Simulation summary

With r2SCAN, we obtain for α-Bi2O3 a formation energy of -1.32 eV/atom. In the lab, it shows a formation enthalpy of -577 kJ/mol (298 K).